DFT results

Crystal  Space group  Case  Theory  Remark  Calculated energy band gap [eV]
monoclinic Fe₂PtNi  P2/m, monoclinic  +1.5% biaxial strain in the (001) plane, other dimensions held  DFT-PBE  -  0.00
hexagonal CrAl₂  P6/mmm, hexagonal  -  SCAN  -  0.00
tetragonal Ca₂TiSnO₆  I4/m, tetragonal  -  DFT-PBE  -  3.20
α-MoSi2  I4/mmm  at 3 GPa  DFT-PBEsol  -  0.00
trigonal WMoSeSTe₂  P3m1, trigonal  +1.6% uniaxial strain along [11-20]  GW (G₀W₀@LDA)  doubtful  0.85
tetragonal Rb₃Ca₂Cl₇  I4/mmm, tetragonal  -  DFT-PBEsol  -  4.90
orthorhombic FeCoPtNi  Pmm2, orthorhombic  +0.8% uniaxial strain along [010]  DFT (r2SCAN)  -  0.00
tetragonal YPtZn  I4mm, tetragonal  +2.25% shear strain between [001] and [100]  DFT-PBEsol  -  0.00